When molybdenum monoarsenide (P-6m2) is calculated with r²SCAN, the net spin moment is 0.00 μ_B/atom.
We ran GGA-PBEsol on Sn2AsS (R-3m) and found that its net spin moment is 0.00 μ_B/atom.
When NbMoCH (I-4m2) is calculated with r²SCAN, the net spin moment is 0.00 μ_B/atom.
When BaHfTe3 (Pnma) is calculated with r2SCANh, the net spin moment is 0.00 μ_B/atom.
When K5NaNi4O8 (Amm2) is calculated with r2SCAN+U (remark: the magnetic order is undecided), the net spin moment is 0.11 μ_B/atom.
We ran r²SCAN on WMn3B4 (Cmc2_1) and found that its net spin moment is 0.90 μ_B/atom.
We ran r²SCAN on calcium-ferrite-type CaGa2O4 (Pnma) and found that its net spin moment is 0.00 μ_B/atom.
We ran r²SCAN on YAlH6 (R-3m) and found that its net spin moment is 0.00 μ_B/atom.